Benchmark for KBH4 (F-43m)

### Density
| source | value | notes |
|---|---|---|
| lab | 1.178 g/cm³ | cubic |
| DFT (PBEsol) | 1.11 g/cm³ | calculated |
| r2SCAN+rVV10 | 1.1 g/cm³ | calculated |
| DFT (r2SCAN) | 1.07 g/cm³ | calculated |

### Formation energy
| source | value | notes |
|---|---|---|
| lab | -227 kJ/mol, or -0.392 eV/atom | formation enthalpy, cubic, 298 K |
| DFT (PBEsol) | -0.385 eV/atom | calculated |
| r2SCAN+rVV10 | -0.433 eV/atom | calculated |
| DFT (r2SCAN) | -0.433 eV/atom | calculated |